Computed values

compound, space group, system, theory, remark, result, observed
Ta3Ir5, Cmmm, "neutral tantalum-site vacancy (VTa) (next to 10 Ir and 2 Ta), 32 atoms/cell", r2SCAN, -, density of states within about 0.4 eV of the Fermi level 0.573 states/eV per atom, -
NiV2Se6, C2/m, -, r2SCAN+D3(BJ), -, lattice constant a 12.34 Å; lattice constant b 3.218 Å; lattice constant c 10.04 Å, -
Ta2Nb2Ru (1 1 0), I4/mmm, 9.0 Å slab, HSE06, -, work function 4.58 eV, -
W2Al5 (1 0 0), P4/mbm, 13.7 Å slab, HISS, doubtful: it includes the strain energy of another functional's geometry, surface energy 2.39 J/m², -
Nb3Si2, P4/mbm, -, WC, -, density of states within about 0.4 eV of the Fermi level 0.596 states/eV per atom, -
ScBi2Se4Cl, C2/m, -, PBEsol, -, mean electron effective mass 0.20 electron masses, -
MgPb2I6, C2/m, -, r2SCAN+D3(BJ), -, formation energy -1.14 eV per atom, -
ordered GeSe0.5Te0.5, R3m, -, HSE06, -, lattice constant a 4.054 Å; lattice constant c 21.29 Å; density 5.784 g/cm³; mean distance to the nearest neighbour 2.726 Å; shortest distance between two atoms 2.663 Å, -
Mn4Fe2PtNi3, P4mm, -, PET-OMat-S (machine-learned potential), -, volume 11.9 Å³ per atom, -
Fr2KAlCl6, Fm-3m, "substitutional cesium on the potassium site (CsK), site fraction 1/4", DD-r2SCANH, -, calculated widest gap near the Fermi level 7.824 eV; calculated gap between filled and empty levels 7.824 eV, -
Hf3VIr12, P4/mmm, "substitutional palladium on the iridium site (Pd_Ir) (site 2 of 5), site fraction 1/24", r2SCAN, -, lattice constant a 3.912 Å; lattice constant c 15.63 Å; mean distance from the doped site to its 12 nearest neighbours 2.703 Å; change in volume per atom 0.056 %, -
chalcopyrite CuGaSe2, -, -, HSE03, -, calculated widest gap near the Fermi level 1.165 eV; calculated gap between filled and empty levels 1.165 eV, band gap = 1.68 eV (chalcopyrite)
Ti2TaB6, P6/mmm, "Ga substituting for B, 1 in 18", r2SCAN+SOC, -, density of states within about 0.4 eV of the Fermi level 0.227 states/eV per atom, -
Cs3Rb2AuBi2, R-3m, -, PBEsol, -, volume 43.6 Å³ per atom, -
SrZn2AlSi (1 0 0), I4mm, 4.2 Å slab, HSE12s, -, work function 3.44 eV, -
IrNiSe4, C2/m, "2D sheet, 3 layers thick", HSEsol, -, calculated band gap 0.00 eV, -